Calculated properties

MoWSe4 in P-6m2, no. 187 was studied in HSE06 + SOC, where its undoped conductivity over relaxation time (600 K) equals 3.1e-05 ×10¹⁸ per Ω m s and its undoped conductivity over relaxation time (900 K) equals 0.0040 ×10¹⁸ per Ω m s.
Within HSE06 + SOC, HgTl2GeTe4 in I-42m, no. 121 is found to have a undoped conductivity over relaxation time (a, 300 K) of 0.0040 ×10¹⁸ per Ω m s, a undoped conductivity over relaxation time (a, 600 K) of 0.24 ×10¹⁸ per Ω m s, a undoped conductivity over relaxation time (a, 900 K) of 1.2 ×10¹⁸ per Ω m s, a undoped conductivity over relaxation time (c, 300 K) of 0.0034 ×10¹⁸ per Ω m s, a undoped conductivity over relaxation time (c, 600 K) of 0.21 ×10¹⁸ per Ω m s and a undoped conductivity over relaxation time (c, 900 K) of 1.1 ×10¹⁸ per Ω m s.